Computed values

Task: estimate the TASK result for an O vacancy complexed with added fluorine near the interface of a HfO2 film with its Si(001) substrate (0.3 Å into the amorphous HfO2 from interface 1, the upper (001) face of Si against HfO2) (remark: one site in one model; one charge is only metastable; the same calculation in HSE06 missed its lab check).
Answer: +1/0 trap level above the silicon valence band edge 1.52 eV and +1/-1 trap level above the silicon valence band edge 1.08 eV

Q: What does TASK give for a near-interface Si dangling bond with two O and one Si back-bonds at SiO2 on Si(110) (distance from interface 1 into the amorphous SiO2: 1.4 Å) (remark: one site in one model; the same calculation in HSE06 missed its lab check)?
A: The +1/0 trap level above the silicon valence band edge is 0.24 eV.

Task: estimate the HISS result for V_O defect in the interface region of HfSiO4 on Si(001) (5.7 Å inside the a-HfSiO4 layer, measured from interface 2 at the lower Si (001) face, site with 2 Si neighbours) (remark: one site in one model; a metastable level in HSE06; not converged with the cell's size; a lower structure may be missing; the same calculation in HSE06 missed its lab check).
Answer: +2/+1 trap level above the silicon valence band edge 0.78 eV

Task: estimate the DFT (r2SCAN) result for interstitial H near the Si3N4/Si(001) interface (interface 1, 2.1 Å deep in Si, 1 bonded Si neighbours when charged +1, 1 when charged -1) (remark: one site in one model; one charge is only metastable; the same calculation in HSE06 missed its lab check).
Answer: 0/-1 trap level above the silicon valence band edge 1.06 eV

Task: estimate the hybrid DFT (HSE06) result for V_N defect in the interface region of Si4O5N2 on Si(001) (site in the amorphous Si4O5N2 film, 3.7 Å off interface 2, CN = 3 (Si)) (remark: one site in one model; one charge is only metastable; the defect moves or rebonds away from this site; this method missed its lab check).
Answer: +1/0 trap level above the silicon valence band edge 1.88 eV, separation of the Si conduction-band bottom from the +1/0 charge-state transition level, E_CBM − ε -0.75 eV, Fermi level above the amorphous Si4O5N2 VBM at which charge states +1 and 0 have equal formation energy 4.21 eV, (+1/0) charge transition level below the CBM of amorphous Si4O5N2 1.79 eV, +1/-1 trap level above the silicon valence band edge 1.36 eV and separation of the Si conduction-band bottom from the +1/-1 charge-state transition level, E_CBM − ε -0.23 eV

Task: estimate the HISS result for interstitial H near the interface of Si2N2O on Si(001) (4.3 Å into the amorphous Si2N2O from interface 2, bonded to 1 N at charge +1, bonded to 2 Si at charge -1) (remark: one site in one model; one charge is only metastable; its depth differs with its charge; the same calculation in HSE06 missed its lab check).
Answer: +1/-1 trap level above the silicon valence band edge 1.43 eV

Q: What does DFT (r2SCAN) give for a Si dangling bond (backed by two Si and one O) near the interface of ZrO2/SiO2 on Si(001) (0.5 Å into the Si from interface 4, the lower (001) face of Si against SiO2) (remark: one site in one model; one charge is only metastable; the same calculation in HSE06 failed its lab check)?
A: The +1/0 trap level above the silicon valence band edge is -0.03 eV and the 0/-1 trap level above the silicon valence band edge is 0.83 eV.

Q: What does hybrid DFT (HSE06) give for a threefold-coordinated Si atom (Si_3≡Si•) near the interface of Al2O3/SiO2 on Si(001) (0.7 Å from the bottom SiO2/Si(001) interface (interface 4), on the Si side) (remark: one site in one model; this method failed its lab check)?
A: The 0/-1 trap level above the silicon valence band edge is 0.87 eV, the separation of the Si conduction-band bottom from the 0/-1 charge-state transition level, E_CBM − ε is 0.25 eV, the Fermi level above the amorphous Al2O3 VBM at which charge states 0 and -1 have equal formation energy is 4.04 eV, the (0/-1) charge transition level below the CBM of amorphous Al2O3 is 1.40 eV, the Fermi level above the amorphous SiO2 VBM at which charge states 0 and -1 have equal formation energy is 4.53 eV and the (0/-1) charge transition level below the CBM of amorphous SiO2 is 2.95 eV.

Q: What does DFT (r2SCAN) give for interstitial H near the interface of Hf0.5Zr0.5O2/SiO2 on Si(001) (2.8 Å into the amorphous SiO2 from interface 3, the second interface of SiO2 with Hf0.5Zr0.5O2, bonded to 1 O at charge +1, bonded to 1 Si at charge -1) (remark: one site in one model; includes a wider rearrangement of the stack; the same calculation in HSE06 missed its lab check)?
A: The +1/-1 trap level above the silicon valence band edge is 0.38 eV.

Task: estimate the hybrid DFT (HSE06) result for V_O defect in the interface region of Al2O3 on Si(001) (Al2O3/Si(001) interface 1 (upper Si face), 4.3 Å into the a-Al2O3, site coordinated by 3 Al) (remark: one site in one model; one charge is only metastable; includes a wider rearrangement of the stack; not converged with the cell's size; a lower structure may be missing; this method missed its lab check).
Answer: +2/0 trap level above the silicon valence band edge 1.47 eV, separation of the Si conduction-band bottom from the +2/0 charge-state transition level, E_CBM − ε -0.35 eV, Fermi level above the amorphous Al2O3 VBM at which charge states +2 and 0 have equal formation energy 4.01 eV and (+2/0) charge transition level below the CBM of amorphous Al2O3 1.43 eV